With rVV10, we obtain for substitutional Cu on the Ag site in AgS2 in No. 69 (1 in 10) an energy of substitution of -0.2 eV.
With HSE06, we obtain for substitutional P on the N site in LaCN2F in No. 63 (1 in 20) an energy of substitution of 3.0 eV.
Calculations on P substituting for N in Ti3ZnN in Cmcm (1 in 6) with LDA (remark: doubtful: it includes the strain energy of another functional's geometry) yield an energy of substitution of 3.7 eV.
With PBEsol, we obtain for substitutional Sr on the Mg site in NiAs-type magnesium telluride (1 in 24) an energy of substitution of -1.2 eV.
With vdW-DF3-opt2, we obtain for substitutional Cd on the In site (next to 2 As and 2 Sb) in In3Al3As4Sb2 in No. 3 (1 in 6) (remark: doubtful: it includes the strain energy of another functional's geometry) an energy of substitution of 0.5 eV.
Calculations on substitutional Cd on the Mg site in CaMgScIn in No. 216 (1 in 8) with HSE06 yield an energy of substitution of -0.5 eV.
With PBEsol, we obtain for Sn substituting for Mg in Ca4MgIn3 in R-3m (1 in 4) an energy of substitution of -1.0 eV.
Calculations on substitutional P on the Se site (site 3 of 4) in TaMo3S4Se4 in No. 1 (1 in 8) with HSE06+D3(BJ) (remark: doubtful: it includes the strain energy of another functional's geometry) yield an energy of substitution of 1.5 eV.